Compound; Symmetry; System; Functional; Result
HfTi2CN2; P-3m1, #164; -; DFT (r2SCAN); energy of formation -1.7 eV/atom
SnHfSr2O6; I4/m, #87; Pb at the Sn position (Pb_Sn), 1 of 4 replaced; DFT (PBEsol); "lattice constant a 5.718 Å; lattice constant c 8.272 Å; mean distance from the doped site to its 6 nearest neighbours 2.129 Å; change in volume per atom 1.211 %"
Ga3NAs2(100) surface; Imm2, #44; 3.8 Å thick film; DFT (PBE); surface energy 0.4 J/m2
Sn2Si3C4Ge; Cm; neutral Ge-on-C antisite (site 3 of 4), 30-atom cell; DFT (r2SCAN); "mean outward shift of the defect site's first shell of neighbours 0.267 Å; largest shift of a host atom 0.294 Å"